Simulation summary

Compound; Symmetry; System; observed; Functional; Remark; Result
Ti2NbRu3; P4/mmm, tetragonal; -; -; DFT (r2SCAN); -; N(E) within ~0.2 eV of EF 0.477 states/eV per atom
CuPt-ordered InGaSb2; -; -; -; PBE+D3(BJ); -; N(E) within ~0.2 eV of EF 0.019 states/eV per atom
TiMoN2; P-6m2, hexagonal; -; -; DFT-PBEsol; -; "N(E) within ~0.2 eV of EF 0.577 states/eV per atom; mean magnitude of the group velocity on the Fermi surface 2.733 10⁵ m/s"
MgGeSe3; -; two-dimensional crystal; -; DFT-PBE; -; N(E) within ~0.2 eV of EF 0.418 states/eV per atom
AgIn2Bi2; I4mm, tetragonal; on the lattice of CuIn2Bi2; -; PBE+D3(BJ); -; N(E) within ~0.2 eV of EF 0.506 states/eV per atom
Re2S3Te; P3m1, trigonal; on the lattice of W2S3Te; -; rSCAN; -; "N(E) within ~0.2 eV of EF 0.566 states/eV per atom; spin polarisation near the Fermi level 20.16 %; maximum local spin moment 0.660 Bohr magnetons"
RuCoSi4; R-3m, rhombohedral; -; -; DFT (LDA); -; N(E) within ~0.2 eV of EF 0.341 states/eV per atom
Sn4ZnSe5; I4/mmm, tetragonal; at 3 GPa; -; DFT-PBEsol; doubtful; N(E) within ~0.2 eV of EF 0.115 states/eV per atom
CuZnO2; P-4m2, tetragonal; -; -; DFT (LDA); -; "N(E) within ~0.2 eV of EF 0.703 states/eV per atom; mean magnitude of the group velocity on the Fermi surface 1.817 10⁵ m/s; spin polarisation near the Fermi level -32.24 %; maximum local spin moment 0.444 Bohr magnetons"
PtNiSi2; Pmn2_1, orthorhombic; +2.4% uniaxial strain along [100], other dimensions held; -; DFT-PBEsol; -; "N(E) within ~0.2 eV of EF 0.270 states/eV per atom; strain energy 5.999 meV/atom; stress along the uniaxial loading direction (positive for tension) 6.004 GPa"
LaAuSb2; P4/nmm, tetragonal; -; -; DFT-PBEsol; -; N(E) within ~0.2 eV of EF 0.304 states/eV per atom
IrPtGe2; Pmc2_1, orthorhombic; -; -; TPSS; -; N(E) within ~0.2 eV of EF 0.162 states/eV per atom
ZrAu2; I4/mmm; -; -; DFT-PBE; -; "N(E) within ~0.2 eV of EF 0.586 states/eV per atom; mean magnitude of the group velocity on the Fermi surface 2.453 10⁵ m/s"
Mg2Sn2Se3Te3; Cm, monoclinic; -; -; DFT-PBE; -; N(E) within ~0.2 eV of EF 0.308 states/eV per atom
MnPd; R-3m, rhombohedral; -; MnPd (CuAuI type, P4/mmm): ordered moment 4.4 μB (for Mn, 298 K, neutron diffraction); DFT-PBE; not the ground state; "N(E) within ~0.2 eV of EF 0.717 states/eV per atom; mean magnitude of the group velocity on the Fermi surface 4.902 10⁵ m/s; spin polarisation near the Fermi level -55.09 %; maximum local spin moment 3.767 Bohr magnetons"
TiN; -; -1.5% biaxial strain in the (110) plane; -; DFT (r2SCAN); -; "N(E) within ~0.2 eV of EF 0.393 states/eV per atom; mean magnitude of the group velocity on the Fermi surface 7.531 10⁵ m/s"
In2NP; P-3m1, trigonal; -; -; rVV10; -; "N(E) within ~0.2 eV of EF 0.436 states/eV per atom; mean magnitude of the group velocity on the Fermi surface 6.243 10⁵ m/s"
Co3Fe; C2/m, monoclinic; -; -; WC; -; "N(E) within ~0.2 eV of EF 0.974 states/eV per atom; mean magnitude of the group velocity on the Fermi surface 2.952 10⁵ m/s; spin polarisation near the Fermi level -47.28 %; maximum local spin moment 2.443 Bohr magnetons"
simple cubic Sb; -; -; -; rev-vdW-DF2; doubtful; N(E) within ~0.2 eV of EF 0.502 states/eV per atom
TiTaAg2; P4/mmm; -; -; DFT-PBE; -; "N(E) within ~0.2 eV of EF 0.931 states/eV per atom; mean magnitude of the group velocity on the Fermi surface 4.190 10⁵ m/s; spin polarisation near the Fermi level 4.58 %; maximum local spin moment 0.508 Bohr magnetons; polarization-averaged intraband plasma energy 5.714 eV; ħω_p,ab 6.379 eV"
CrS2; P-3m1, trigonal; -; -; DFT-PBE; -; "N(E) within ~0.2 eV of EF 0.626 states/eV per atom; mean magnitude of the group velocity on the Fermi surface 3.054 10⁵ m/s; spin polarisation near the Fermi level 76.08 %; maximum local spin moment 2.772 Bohr magnetons"
SnZrWTe6; P3m1, trigonal; -; -; DFT (LDA); -; N(E) within ~0.2 eV of EF 0.542 states/eV per atom
MoAg; Cmmm, orthorhombic; -; -; DFT-PBE; -; "N(E) within ~0.2 eV of EF 0.659 states/eV per atom; mean magnitude of the group velocity on the Fermi surface 5.891 10⁵ m/s"
A15 Ti3Sb; -; -2.4% uniaxial strain along [001]; -; AM05; -; N(E) within ~0.2 eV of EF 1.660 states/eV per atom